Calculated properties

## BaSn2Te3 in C2/c
vdW-DF-cx results
computed Eg^dir: 1.131 eV

## MgCdHg₃Se₅ in R3m
TASK results
computed Eg^dir: 0.568 eV